* InGaZnO4 quenched into the amorphous state at 270 K ps⁻¹, O atom (bonded to 1 In, 1 Ga and 1 Zn at 1.85 to 2.08 Å), undefected host, quenched structure no. 3: r2SCAN (remark: such values missed their lab check; a learned potential made the glass) ¹⁷O NMR quadrupolar coupling parameter C_Q 4.36 MHz, η (EFG) 0.46